Calculated properties

At the r2SCAN+rVV10 with HSE06 band edges level, interstitial hydrogen in tetragonal Ga2TeSe4 [I4/m] shows a spectral width of the emission at T = 300 K (h⁺ capture, initial q = 0) of 0.42 eV.

According to DD-RSH-CAM, a potassium-on-indium substitution in indium phosphide (InP) (remark: further charges may be stable) has a (0/1-) thermodynamic transition level above the valence band edge of 0.96 eV, a (0/1-) thermodynamic transition level below the conduction band edge of 0.50 eV, a (1-/2-) thermodynamic transition level above the valence band edge of 1.07 eV and a (1-/2-) thermodynamic transition level below the conduction band edge of 0.39 eV.

According to r2SCAN with HSE06 band edges, an aluminum self-interstitial in rhombohedral AlIn3O6 [R-3] (defect formation energy minimized over growth conditions) (remark: further charges may be stable) has a formation energy at the VBM for charge state +3 of -4.92 eV.

According to r2SCAN+rVV10, Pb3O2(SeO3) [Cmc21] has an ionisation energy of the monolayer of 5.74 eV, a 1L electron affinity of 2.18 eV, a geometric thickness of one layer (without vdW radii) of 5.18 Å, a bulk interlayer spacing of 5.32 Å and a minimum interlayer atom–atom distance of 2.84 Å.

At the r2SCAN+rVV10 with HSE06 band edges level, a chlorine-on-selenium substitution in monoclinic palladium diselenide (PdSe2) [P21/c] (remark: further charges may be stable) shows a (0/1-) thermodynamic transition level above the valence band edge of 0.71 eV and a (0/1-) thermodynamic transition level below the conduction band edge of 0.33 eV.

At the r2SCAN with HSE06 band edges level, Sr vacancy in SrCa2O3 [P-3m1] shows a (1-/2-) thermodynamic transition level above the valence band edge of 1.25 eV and a (1-/2-) thermodynamic transition level below the conduction band edge of 3.75 eV.

According to DFT-r2SCAN, the (001) surface of Li2SnF6 [P42/mnm] (ending in LiF2 over SnF2) has an out-of-plane displacement of outer fluorine atoms (positive away from the slab centre) of -0.03 Å and an out-of-plane displacement of outer lithium atoms (positive away from the slab centre) of -0.19 Å.

At the DFT-HSE06 level, a zinc monovacancy adjacent to a nitrogen-on-selenium substitution in zinc selenide (ZnSe) (remark: the host may rearrange around N_Se–v_Zn(0); N_Se–v_Zn can rearrange into a lower defect) shows a binding energy of the complex (energy cost of separating the pair) for neutral pair from neutral constituents of 0.82 eV.

At the r2SCAN with HSE06 band edges level, a nitrogen-on-selenium substitution in cubic RhBiSe [P213] (defect formation energy minimized over growth conditions) shows a formation energy at the VBM for charge state +1 of 3.52 eV, a formation energy at the VBM for charge state 0 of 3.89 eV and a formation energy at the VBM for charge state -1 of 4.42 eV.

At the DFT-HSE06 level, tellurium on the aluminum site in defect chalcopyrite zinc aluminum telluride (on the 2b lattice site at 0, 0, 0.5) (remark: further charges may be stable) shows a (1+/0) thermodynamic transition level above the valence band edge of 0.82 eV, a (1+/0) thermodynamic transition level below the conduction band edge of 1.62 eV, a (0/1-) thermodynamic transition level above the valence band edge of 1.22 eV, a (0/1-) thermodynamic transition level below the conduction band edge of 1.22 eV, a (1-/3-) thermodynamic transition level above the valence band edge of 2.08 eV and a (1-/3-) thermodynamic transition level below the conduction band edge of 0.36 eV.

According to DFT-HSE06, a vanadium-on-copper substitution in monoclinic Al2Cu2Se3S [C2] has a (1+/0) thermodynamic transition level above the valence band edge of 1.74 eV, a (1+/0) thermodynamic transition level below the conduction band edge of 0.72 eV, a (0/1-) thermodynamic transition level above the valence band edge of 2.46 eV and a (0/1-) thermodynamic transition level below the conduction band edge of 0.00 eV.

At the DFT-HSE06 level, a zirconium-on-hafnium substitution adjacent to a scandium-on-hafnium substitution in baddeleyite-type hafnium oxide (remark: shallow levels aren't counted) shows a q_max (most positive stable charge) of 1 e and a lowest stable q of -1 e.